DFT results

Compound; System; Theory; Remark; ¹⁷O quadrupole coupling C_Q (eQV_zz/h) [MHz]
melt-quenched amorphous InGaZnO4 (quench rate 3 K/ps); "O atom (bonded to 1 In and 2 Ga; 2.63 Å from the defect) at interstitial H (charge -1; as H on metal; nearest metals Zn at 1.6 Å, Zn at 1.7 Å, Ga at 2.7 Å, In at 2.9 Å and In at 3.3 Å)"; LAK on r2SCAN geometries; "such values missed their lab check; a learned potential made the glass; usually not the lowest form at this charge"; 5.34